At the HSE03 level, HfZr4N (space group P-1) shows a computed band-gap energy of 0.00 eV. According to TM, trigonal C6NbSi3Ti2 (space group P3m1) has a DOS within ~0.4 eV of EF of 0.253 states/eV per atom.